Calculated properties

| formula | symmetry | case | functional | work function [eV] |
|---|---|---|---|---|
| orthorhombic Ta₄Mn₃Fe | Pmmm | (001) slab, top layer TaFe, then TaMn | DFT (r2SCAN) | 4.64 |
| HfTa2P | Cmcm | (100) surface, ending in HfTa2P over HfTa2P | DFT (r2SCAN) | 3.72 |
| C14 HfFe₂ | P6₃/mmc | (0001) slab, top layer Hf, then Fe | DFT (r2SCAN) | 3.85 |
| tetragonal DyB₂C₂ | P4/mbm | (100) slab, top layer B, then C | DFT (r2SCAN) | 5.86 |